DFT results

tetragonal Cs3O4F [I4/mmm], at p = 8 GPa by r2SCAN -> DOS near E_F (about ±0.2 eV) 1.006 states/eV per atom
MnFe2Pt2Pd5 [P4mm], -2.4% biaxial strain in the (001) plane by LDA -> DOS near E_F (about ±0.2 eV) 1.068 states/eV per atom, spin polarisation near the Fermi level -21.01 %, maximum site-projected spin moment 3.677 Bohr magnetons
Lu2Br5 [P21/m], +3% uniaxial strain along [010], other dimensions held by r2SCAN+D3(BJ) -> mean nearest-neighbour (NN) spacing 2.824 angstrom, minimum first-shell distance around Lu 2.773 angstrom, maximum first-shell Lu–neighbour separation r_max 3.075 angstrom
triclinic C14H8Fe2N6O4S4 [P-1], at p = 6 GPa by HSE06+D3 -> maximum first-shell Fe–neighbour separation r_max 1.750 angstrom, ΔV/V_0 -22.40 %